Simulation summary

compound, symmetry, system, method, result, experiment
Ag2CdGeS4, I-42m, at the lattice parameters of Ag2CdSnS4, PET-MAD-S 1.6+D3(BJ) (machine-learned potential), lowest q = 0 optical phonon frequency ν_opt (minus sign if imaginary) 41.42 cm^-1, -
Mg2Cd3S4Se, R3m, -1.5% biaxial strain in the (10-10) plane, PBEsol, lowest q = 0 optical phonon frequency ν_opt (minus sign if imaginary) 25.15 cm^-1, -
Ge5Si3, Pm, "(001) biaxial strain, ε = +3.6%", PBEsol, lowest q = 0 optical phonon frequency ν_opt (minus sign if imaginary) 63.09 cm^-1, -
PdO2 (palladium dioxide), R-3m, -, MACE-MPA-0+D3(BJ) (machine-learned potential), lowest q = 0 optical phonon frequency ν_opt (minus sign if imaginary) 437.3 cm^-1, -
rutile vanadium dioxide, -, at 10 GPa, PBEsol, lowest q = 0 optical phonon frequency ν_opt (minus sign if imaginary) -208.4 cm^-1, -
Nb2Pt intermetallic, I4/mcm, "(001) biaxial strain, ε = +0.8%", r2SCAN, lowest q = 0 optical phonon frequency ν_opt (minus sign if imaginary) 87.32 cm^-1, -
Zr4N, Pm-3m, -, PET-OMat-S (machine-learned potential), lowest q = 0 optical phonon frequency ν_opt (minus sign if imaginary) 152.3 cm^-1, -
TiFeNiAl intermetallic, F-43m, "(001) biaxial strain, ε = +1.5%", EAM (force field), lowest q = 0 optical phonon frequency ν_opt (minus sign if imaginary) 182.3 cm^-1, -
beta1-Cu3Al, Fm-3m, +2% biaxial strain in the (111) plane, LDA, lowest q = 0 optical phonon frequency ν_opt (minus sign if imaginary) 165.6 cm^-1, -
EuC2 (europium dicarbide), I4/mmm, "+3% (001) biaxial strain, out-of-plane dimension fixed", PBEsol, lowest q = 0 optical phonon frequency ν_opt (minus sign if imaginary) 203.3 cm^-1, -
LaPdGa2Si, Imm2, -, PBEsol, lowest q = 0 optical phonon frequency ν_opt (minus sign if imaginary) 48.29 cm^-1, -
Ca8Zn3Ag intermetallic, P422, -, PET-MAD-S 1.6 (machine-learned potential), lowest q = 0 optical phonon frequency ν_opt (minus sign if imaginary) 26.37 cm^-1, -
Ti2Sn intermetallic, P6_3/mmc, "(0001) biaxial strain, ε = -3%", PBEsol, lowest q = 0 optical phonon frequency ν_opt (minus sign if imaginary) -35.35 cm^-1, -
As3Ga3In2P2, Imm2, "(001) biaxial strain, ε = +2%", r2SCAN, lowest q = 0 optical phonon frequency ν_opt (minus sign if imaginary) 52.61 cm^-1, -
GaSb (gallium antimonide), -, "[001], [110] shear strain component = +3.6%", PBEsol, lowest q = 0 optical phonon frequency ν_opt (minus sign if imaginary) 216.3 cm^-1; mean κ_lat (T = 300 K) 29.97 W m-1 K-1; direction-averaged lattice contribution to the thermal conductivity at 300 K with every element isotopically pure 30.73 W m-1 K-1, "unstrained GaSb (cubic, F-43m): thermal conductivity 0.35 W/(cm K) (298 K)"
Zr3S4Te2, P3m1, -, r2SCAN+rVV10, lowest q = 0 optical phonon frequency ν_opt (minus sign if imaginary) 20.35 cm^-1, -
gallium aluminum antimonide Ga3AlSb4, Cm, -, PBEsol, lowest q = 0 optical phonon frequency ν_opt (minus sign if imaginary) 36.44 cm^-1, -
Ga4AlN5, R3m, -, r2SCAN, lowest q = 0 optical phonon frequency ν_opt (minus sign if imaginary) 91.64 cm^-1; mean κ_lat (T = 300 K) 126.2 W m-1 K-1; basal-plane (⊥ c) lattice thermal conductivity at T = 300 K 145.1 W m-1 K-1; direction-averaged lattice contribution to the thermal conductivity at 300 K with every element isotopically pure 144.0 W m-1 K-1, -
strontium lanthanum hafnium oxide SrLa2HfO6, R3, -, r2SCAN, lowest q = 0 optical phonon frequency ν_opt (minus sign if imaginary) 106.0 cm^-1, -
vanadium chromium boride VCr3B2, Fmm2, +1.6% strain applied along the [001] axis, PBEsol, lowest q = 0 optical phonon frequency ν_opt (minus sign if imaginary) -114.5 cm^-1, -
gold arsenide Au2As, Fm-3m, -, MACE-MPA-0 (machine-learned potential), lowest q = 0 optical phonon frequency ν_opt (minus sign if imaginary) 64.26 cm^-1, -
CoAg4Sn intermetallic, C2/m, -, r2SCAN, lowest q = 0 optical phonon frequency ν_opt (minus sign if imaginary) 63.04 cm^-1, -
Cd6SSe2Te3, P3m1, -, PBEsol, lowest q = 0 optical phonon frequency ν_opt (minus sign if imaginary) 18.62 cm^-1; mean κ_lat (T = 300 K) 3.067 W m-1 K-1; basal-plane (⊥ c) lattice thermal conductivity at T = 300 K 3.307 W m-1 K-1; direction-averaged lattice contribution to the thermal conductivity at 300 K with every element isotopically pure 3.102 W m-1 K-1, -
tungsten molybdenum selenide W3MoSe8, P-6m2, "(0001) biaxial strain, ε = +1.2%", rVV10, lowest q = 0 optical phonon frequency ν_opt (minus sign if imaginary) 14.44 cm^-1, -